Simulation summary

Si3CGe2 (#156), (11-20) face, 9.1 Å thick
functional: PBE
remark: doubtful: it includes the strain energy of another functional's geometry
E_surf: 0.41 J/m2

α-quartz silicon(IV) oxide (#152), (0001) face, 5.5 Å thick
functional: LAK
remark: doubtful: it includes the strain energy of another functional's geometry
E_surf: 2.58 J/m2
experiment: SiO2 (quartz, P3121): mean surface energy = 0.78 J/m² (powder)

zinc-blende titanium(IV) carbide (#216), (110) face, 8.3 Å thick
functional: LAK
remark: doubtful: it includes the strain energy of another functional's geometry
E_surf: 2.09 J/m2
experiment: TiC (Fm-3m): mean surface energy = 1.19 J/m² (face)

MnFe2Ni (Pmmm), (110) surface, 4.1 Å film
functional: PBE
E_surf: 2.36 J/m2

pyrite-type platinum dibismuthide (#205), (001) face, 6.7 Å thick
functional: RPBE
remark: doubtful: it includes the strain energy of another functional's geometry
E_surf: 0.58 J/m2

rock-salt cadmium monosulfide (#225), (001) face, 8.1 Å thick
functional: PBEsol
E_surf: 0.40 J/m2

PtNiSi2 (#99), (110) face, 9.2 Å thick
functional: PBEsol
E_surf: 0.93 J/m2

MnP-type nickel monogermanide, (010) face, 7.0 Å thick
functional: LDA
E_surf: 1.90 J/m2

Cd2PCl (#160), (11-20) face, 8.6 Å thick
functional: r2SCAN
remark: doubtful: it includes the strain energy of another functional's geometry
E_surf: 0.25 J/m2

Li3Ga2 (#166), (0001) face, 18.4 Å thick
functional: PBEsol
E_surf: 1.90 J/m2

Ga3As2Sb (I-4m2), (100) surface, 8.2 Å film
functional: r2SCAN+D3(BJ)
remark: doubtful: it includes the strain energy of another functional's geometry
E_surf: 0.76 J/m2

Al2GeSiO7 (#8), (010) face, 7.8 Å thick
functional: r2SCAN+D3(BJ)-ATM
E_surf: 1.94 J/m2